Computed values

r2SCAN+rVV10 gives MgSnBr4 (space group P2/m) a mean Bader basin volume (Mg) of 6.1 Å³, a mean Bader basin volume (Sn) of 23.4 Å³ and a mean Bader basin volume (Br) of 37.6 Å³. DFT-r2SCAN gives La8AuGe5 (space group I-4) a states at the Fermi level of 0.67 per eV per atom. DFT-HSE06 predicts that Hf3TiC4 (space group Pm-3m) has a calculated band gap of 0.00 eV. DFT-r2SCAN predicts that Mg3Hg (space group P63/mmc) has a width of hyperbolic range of 0.00 eV and a mean interband ε2 from 800 to 2500 nm of 31. DFT-r2SCAN gives Sr4Ge5Si2 (space group P2/m) a shear modulus of 33.8 GPa, a Young's modulus of 82.3 GPa, a Poisson ratio of 0.22, a density of 4.60 g/cm³, a hydrostatic bulk modulus of 48.7 GPa and a universal anisotropy index of 0.06. r2SCAN+rVV10 gives C8H14INO2Si (space group P21) a bulk modulus of 11 GPa. DFT-r2SCAN gives HfTi2S (space group Cmcm) an interband ε2 (0.5 eV) of 60, an interband ε2 (0.75 eV) of 51, an interband ε2 (1 eV) of 38, an interband ε2 (1.25 eV) of 32, an interband ε2 (1.5 eV) of 28 and an interband ε2 (2 eV) of 20. DFT-r2SCAN gives SrAcON (space group P4/mmm) a nearest neighbours (Ac–O) of 2.66 Å and a nearest neighbours (Sr–N) of 2.66 Å.